{"formula": "niobium trialuminide (NbAl3)", "sg": "I4/mmm", "case": "Mn solute, rich limits from the elemental reference phases or the onset of spontaneous vacancy formation, neglecting secondary compound phases", "xc": "RPBE on r2SCAN geometries", "remark": "the same calculation in r2SCAN missed its lab check", "equilibrium activation energy of diffusion by Al vacancies, from its most stable site (Nb-rich) [eV]": 2.72, "equilibrium activation energy of diffusion by Al vacancies, from its most stable site (Al-rich) [eV]": 4.67}
{"formula": "CuAu-I ordered InGaAs2", "sg": "P-4m2", "case": "Be on Ga's site next to a vacancy of As, In and Ga in alternate (001) planes (the real alloy is mostly random), charge +2, atom: Be with 3 As at 2.21 to 2.23 Å, part of the defect", "xc": "HSE06 ΔSCF on r2SCAN geometries", "remark": "such values missed their lab check, which had only other elements; one k-point can split like atoms by about 0.3 eV", "core-level Be 1s binding-energy shift (relative to Be on Ga's site at charge -1) [eV]": 0.93}
{"formula": "non-crystalline SiO2 with 4.1 surface OH per nm²", "case": "reaction O-H* + O-Sb(NMe2)2* → (O)2Sb(NMe2)* + HNMe2 (later ligand exchange; following O-H* + Sb(NMe2)3 → O-Sb(NMe2)2* + HNMe2; the grafted Sb is bonded to one O of the surface), periodic surface cell, 1.45 nm²", "xc": "RPBE//r2SCAN+rVV10", "remark": "not checked against measurements; one patch of a glass that a learned potential made", "reaction energy (to the separated products, at the best site found) [eV]": -0.21}
{"formula": "near-interface O dangling bond backed by a single Si, SiO2 on Si0.5Ge0.5(001) strained to Si", "case": "5.3 Å into the amorphous SiO2 from interface 1, total charge 0, reaction: O-H + H′2 → O-H′ + HH′", "xc": "DFT-r2SCAN", "remark": "one path at one site in one model; the products have a lower arrangement; the same calculation in HSE06 missed its lab check", "energy of the final state relative to the neutral passivated site alone and H2 in the gas [eV]": 0.06}